DFT results

formula & space group & theory & remark & result & measured \\
\hline
orthorhombic Sc$_2$Se$_3$ & Fddd & r2SCANh & - & calculated direct gap E$_g$^dir 1.54 eV; calculated electronic band gap E$_g$ with SOC included 1.37 eV; mass density 4.48 g/cm³ & band gap 2.13 eV, density 4.55 g/cm³ (Sc2S3 type, orthorhombic, 298 K) \\
monoclinic Ge$_2$Te$_3$ & C2/m & HSE06 & - & calculated direct gap E$_g$^dir 1.76 eV; calculated electronic band gap E$_g$ with SOC included 1.56 eV & - \\
CaAg2Te2 & P-3m1 & HSE06 & - & calculated direct gap E$_g$^dir 1.83 eV & - \\
rhombohedral Mg$_2$InTaO$_6$ & R3 & r2SCAN & - & calculated direct gap E$_g$^dir 4.54 eV & - \\
monoclinic Cd$_2$Zn$_2$TeSe$_3$ & C2 & HSE06 & - & calculated direct gap E$_g$^dir 1.78 eV; calculated electronic band gap E$_g$ with SOC included 1.61 eV & - \\
NaAlTe2 & I4/mcm & HSE06 & - & calculated direct gap E$_g$^dir 2.03 eV; calculated electronic band gap E$_g$ with SOC included 1.92 eV & - \\
orthorhombic CsNdHgTe$_3$ & Cmcm & HSE06 & 4f levels left out & calculated direct gap E$_g$^dir 1.70 eV; calculated electronic band gap E$_g$ with SOC included 1.48 eV & - \\
cubic Cd$_3$BeTe$_4$ & P$\bar{4}$3m & HSE06 & - & calculated direct gap E$_g$^dir 2.10 eV & - \\
monoclinic KV$_5$Se$_8$ & Cm & r2SCAN+rVV10 & - & calculated direct gap E$_g$^dir 0.28 eV & - \\
rhombohedral Cu$_4$SnP$_{10}$ & R3m & HSE06 & - & calculated direct gap E$_g$^dir 1.45 eV; calculated electronic band gap E$_g$ with SOC included 0.95 eV & - \\
monoclinic As$_4$S$_5$ & P2$_1$/m & r2SCAN+D4 & - & calculated direct gap E$_g$^dir 2.27 eV & - \\
Sr3GeN3 & R-3 & HSE06 & - & calculated direct gap E$_g$^dir 1.17 eV; calculated electronic band gap E$_g$ with SOC included 0.79 eV & - \\